compound, symmetry, case, theory, remark, E_vac − EF [eV]
Sc2ZrCoCu2Al3, Amm2, "(010) surface, 11.3 Å film", PBEsol, -, 3.4
AgO4S, #82, "(100) face, 8.8 Å film", HSEsol, -, 8.0
Cd2Sr, #74, "(110) face, 4.3 Å film", HSE06, -, 2.9
Co2Hf2Ir, -, "(100) thin film, about 10 Å thick (on the ordered crystal's own axes), with Fe for the outermost Co", HSE06, doubtful, 3.4
As2HfMg, #160, "(11-20) face, 5.7 Å film", BEEF-vdW, -, 4.7
Ca2Pd6Sb, C2/m, "(100) surface, 9.5 Å film", r2SCAN, -, 3.8
Sc3SnO, P4/mbm, "(100) surface, 12.3 Å film", r2SCAN, -, 2.7
Co4MnNi4, -, "(100) thin film, about 11 Å thick (on the ordered crystal's own axes), with Fe for the outermost Ni", HSE06, -, 3.8
YB, Cmcm, "(100) surface, 7.0 Å film", r2SCAN+D3(BJ), -, 3.8
GaLaNi2, -, "(10-10) thin film, about 11 Å thick (on the ordered crystal's own axes), with Lu for the outermost La", r2SCAN, -, 3.8
SbSc4Te3, #139, "(100) face, 14.5 Å film", r2SCAN, -, 3.4
CaMg2Ir, Cmcm, "(110) surface, 11.7 Å film", PBEsol, -, 3.6
AsFLaRh, #129, "(101) face, 10.9 Å film", r2SCAN+SOC, -, 3.7
AlInTe3, #160, "2D sheet, 2 layers", optB86b-vdW, doubtful, 5.3
Mn2S6Ta, -, 2D sheet, HSE06, doubtful: this k-mesh is coarse for a metal, 5.1
CrMoW, #129, "(100) face, 7.6 Å film", PBEsol, -, 4.1
LiCaSn, P-6m2, "(11-20) surface, 7.3 Å film", r2SCAN, -, 3.5
GeHfPt, #189, "(10-10) face, 11.6 Å film", r2SCAN, -, 3.9
MnPdP, P4/nmm, "(100) surface, 5.4 Å film", PBEsol, -, 4.5
HgSn3SbP, P21/m, "(010) surface, 7.9 Å film", GAM, -, 4.1
Au2Cu, -, "(001) thin film, about 11 Å thick, with Zn for the outermost Au", PBEsol, -, 3.8
BCrZr, #129, "(001) face, 13.4 Å film", HSE06, -, 3.6
S8TaZr3, #166, "2D sheet, 3 layers", r2SCAN+D3(BJ)-ATM, -, 5.3
Ba2N, #166, "(10-11) face, 16.8 Å film", LDA, -, 2.2
AgAl3NiPt, #156, "(11-20) face, 5.8 Å film", PBEsol, -, 4.4
Cu2IrNi, #99, "(110) face, 5.5 Å film", PBEsol, -, 5.1
Nb3Ta5, #123, "(110) face, 11.6 Å film", r2SCAN, -, 4.7
Be6NiZn, #166, "(11-20) face, 7.3 Å film", PBEsol, -, 5.0
NbRu5, #65, "(100) face, 5.7 Å film", r2SCAN, -, 4.7
CoSb2-type IrN2, -, "(010) face, 4.9 Å film", r2SCAN, -, 5.8
CGeY3, #63, "(100) face, 7.4 Å film", mBEEF, "doubtful: the cells may differ in a second way, such as a distortion that only some of them made, so their differences needn't come from the stated change", 2.7
Mo2RuTi2, #139, "(110) face, 8.7 Å film", r2SCAN+D3(BJ)-ATM, -, 4.5